First-principles data

Cd2S3Zn (Cmc2_1) was studied in r2SCAN+rVV10, where its ΔH_f equals -0.84 eV/atom.

Pt2In (I41/amd) was studied in r²SCAN, where its net magnetization equals 0.00 μ_B/atom.